Calculated properties

At the PBE level, the orthorhombic Ni3Sn (100) surface (Pmmn) (8.4 Å film) shows a WF of 4.8 eV.

According to r²SCAN, the (100) surface of rammelsbergite (NiAs2) (Pnnm) (11.7 Å film) has a WF of 4.9 eV.

According to PBE+D3(BJ), a sheet of monoclinic InVSe4 (P2/m) (1 layer) has a WF of 5.6 eV.

At the PBEsol level, the tetragonal WMoGeSi3 (110) surface (P4mm) (9.1 Å film) shows a WF of 4.4 eV.

At the PBEsol+U level, the orthorhombic FeTeS (010) surface (Pmn21) (19.4 Å film) (remark: doubtful) shows a WF of 5.0 eV.

At the PBE level, the (001) surface of TaW2 (Fmmm) (13.5 Å film) shows a WF of 4.9 eV.

According to PBEsol, the orthorhombic Ru2CoNi3Al6 (010) surface (Cmmm) (6.2 Å film) has a WF of 4.8 eV.

At the LDA level, a neutral vacant Se site (Va_Se) (site 1 of 3) in a sheet of HfSSe (27-atom cell) shows a WF of 5.2 eV.

According to PBEsol, the tetragonal CoCdAs (100) surface (P4/nmm) (10.0 Å film) has a WF of 4.5 eV.

At the PBE level, the monoclinic W2MoSi6 (100) surface (C2/m) (11.8 Å film) shows a WF of 4.8 eV.

At the PBEsol level, the (100) surface of Li2Ag5 (C2/m) (4.9 Å film) shows a WF of 3.8 eV.

According to PBEsol, the (100) surface of CoNiSi (Pnma) (4.9 Å film) has a WF of 4.5 eV.

At the PBE level, the monoclinic PtNiGe2 (010) surface (P21/m) (7.2 Å film) shows a WF of 4.7 eV.

At the LDA level, a sheet of O1-cobalt(IV) oxide (3 layers) shows a WF of 7.9 eV.

According to r²SCAN, a Bi-on-W substitution (Bi_W) (site 1 of 2) in a sheet of W2MoS6 (25% Bi) has a WF of 5.7 eV.

At the PBEsol level, the hexagonal CaCdPb (10-10) surface (P-62m) (13.3 Å film) shows a WF of 3.3 eV.